Q: What does r²SCAN give for a neutral Rh-on-Ga antisite (12-fold site) in Rh2Ga5 (P-1) (28-atom cell, Ga-rich)?
A: The formation energy is 2.06 eV.

Q: What does SevenNet-l3i5 (machine-learned potential) give for a neutral missing N atom (v_N) (site 2 of 6) in In2AlN3 (P3m1) (36-atom cell, from the pure elements)?
A: The formation energy is 1.25 eV.

Q: What does r²SCAN+rVV10 give for a neutral missing Mo atom (Va_Mo) (site 2 of 2) in Mo2V2S7Se (P3m1) (36-atom cell, from the pure elements) (remark: doubtful: it includes the strain energy of another functional's geometry)?
A: The formation energy is 6.58 eV.

Q: What does r²SCAN give for a neutral O vacancy (3-fold site) in ZrVO4 (P2/c) (24-atom cell, from the pure elements)?
A: The formation energy is 4.63 eV.

Q: What does r²SCAN+SOC give for a neutral Y interstitial (Y_i) in Y4SbAsSe2 (P2/m) (32-atom cell, from the pure elements) (remark: doubtful: it includes the strain energy of another functional's geometry)?
A: The formation energy is 4.60 eV.

Task: estimate the WC result for a neutral N interstitial (N_i) in CsCl-type CaPd (Pm-3m) (32-atom cell, Ca-rich) (remark: doubtful: it includes the strain energy of another functional's geometry).
Answer: formation energy -0.83 eV

Task: estimate the GGA-PBEsol result for a neutral Ni-on-Bi antisite in GdNiBi (F-43m) (24-atom cell, from the pure elements).
Answer: formation energy 3.38 eV

Task: estimate the r²SCAN result for a neutral missing O atom (v_O) (next to 4 Mg and 2 Ni) in Mg6CrNiO8 (P4/mmm) (32-atom cell, from the pure elements).
Answer: formation energy 5.55 eV

Q: What does SOGGA11 give for a neutral Ga vacancy in RhCoZnGa (F-43m) (32-atom cell, from the pure elements) (remark: doubtful)?
A: The formation energy is 2.94 eV.

Q: What does optB88-vdW give for a neutral S vacancy (site 1 of 3) in Pt4S3Te5 (P3m1) (36-atom cell, from the pure elements) (remark: doubtful: it includes the strain energy of another functional's geometry)?
A: The formation energy is 1.91 eV.

Q: What does GGA-PBEsol give for a neutral missing In atom (v_In) (site 6 of 7) in In7GaP7As (Pm) (32-atom cell, from the pure elements)?
A: The formation energy is 4.05 eV.

Task: estimate the GGA-PBEsol result for a neutral Ti-on-Hf antisite (Ti_Hf) (next to 6 N) in Hf3Ti2C2N3 (R-3m) (40-atom cell, from the pure elements).
Answer: formation energy 0.07 eV

Q: What does WC give for a neutral Na-on-Li antisite (Na_Li) in NaLiPo (P4/nmm) (24-atom cell, from the pure elements)?
A: The formation energy is 0.47 eV.

Task: estimate the MS0 result for a neutral missing Cl atom (v_Cl) in Al2Te2ClI (Cm) (36-atom cell, from the pure elements) (remark: doubtful: it includes the strain energy of another functional's geometry).
Answer: formation energy 3.30 eV

Task: estimate the GGA-PBEsol result for a neutral missing O atom (v_O) (next to 2 Ge) in SiGe3N4O2 (P1) (30-atom cell, from the pure elements).
Answer: formation energy 3.17 eV

Q: What does HSE give for a neutral Ga-on-In antisite (site 1 of 3) in In5Ga2As7 (I-4m2) (28-atom cell, from the pure elements) (remark: doubtful: it includes the strain energy of another functional's geometry)?
A: The formation energy is -0.14 eV.

Q: What does GGA-PBEsol give for a neutral Co interstitial in PbCo2F6 (P-31m) (27-atom cell, from the pure elements) (remark: doubtful: two programs disagree under PBEsol)?
A: The formation energy is 3.09 eV.

Q: What does MACE-MPA-0 (machine-learned potential) give for a neutral Ni vacancy (site 2 of 4) in PtNi4CuAl6 (P4mm) (24-atom cell, from the pure elements)?
A: The formation energy is 1.40 eV.

Q: What does SevenNet-0+D3(BJ) (machine-learned potential) give for a neutral missing In atom (v_In) (site 2 of 2) in In2Ga2S3Se (R3m) (32-atom cell, from the pure elements)?
A: The formation energy is 2.26 eV.

Task: estimate the PET-OMat-S (machine-learned potential) result for a neutral Se-on-Mo antisite (Se_Mo) (site 1 of 2) in a sheet of WMo2Se6 (27-atom cell, from the pure elements).
Answer: formation energy 4.65 eV

Task: estimate the GGA-PBEsol result for a neutral missing H atom (v_H) in BaHBr2 (P2/m) (32-atom cell, from the pure elements).
Answer: formation energy 2.15 eV

Q: What does GGA-PBEsol give for a neutral missing Cd atom (v_Cd) (next to 1 S and 3 Se) in Cd3ZnSSe3 (Amm2) (32-atom cell, from the pure elements)?
A: The formation energy is 3.39 eV.

Task: estimate the LDA result for a neutral V vacancy (site 1 of 3) in MoV3Se8 (Pm) (24-atom cell, from the pure elements) (remark: doubtful: it includes the strain energy of another functional's geometry).
Answer: formation energy 3.81 eV

Q: What does r²SCAN give for a neutral Ga vacancy (site 4 of 4) in InGa4AsSb4 (Cm) (30-atom cell, from the pure elements) (remark: doubtful)?
A: The formation energy is 2.39 eV.

Task: estimate the GGA-PBEsol result for a neutral missing Nb atom (v_Nb) (site 3 of 3) in Nb7Rh (R-3m) (32-atom cell, Rh-rich).
Answer: formation energy 3.29 eV

Q: What does GGA-PBEsol give for a neutral O interstitial (O_i) in MoRh2 (Cmcm) (36-atom cell, Rh-rich)?
A: The formation energy is 0.50 eV.

Q: What does GGA-PBEsol give for a neutral Ti interstitial (Ti_i) in ZrTiSb2 (P2_1) (32-atom cell, from the pure elements)?
A: The formation energy is 2.89 eV.

Task: estimate the r²SCAN result for a neutral missing Sn atom (v_Sn) (site 1 of 4) in Sn2Si3 (Cm) (30-atom cell, Si-rich) (remark: doubtful: a label or description may not fit the structure that was computed).
Answer: formation energy 1.50 eV

Task: estimate the rSCAN result for a neutral missing S atom (v_S) (next to 6 Pb) in MgPb3S4 (R-3m) (32-atom cell, from the pure elements).
Answer: formation energy 2.38 eV

Q: What does LDA give for a neutral missing Ag atom (v_Ag) (next to 3 Ag, 1 S and 2 Te) in Ag2TeS (Cmc2_1) (32-atom cell, from the pure elements) (remark: doubtful: it includes the strain energy of another functional's geometry)?
A: The formation energy is 0.22 eV.

Q: What does LDA give for a neutral missing Al atom (v_Al) (site 5 of 6) in ScGaAl6N8 (Pm) (32-atom cell, from the pure elements) (remark: doubtful: it includes the strain energy of another functional's geometry)?
A: The formation energy is 9.88 eV.

Q: What does PET-MAD-S 1.6 (machine-learned potential) give for a neutral Se-on-S antisite in Cd4SSe3 (Amm2) (32-atom cell, from the pure elements)?
A: The formation energy is 0.09 eV.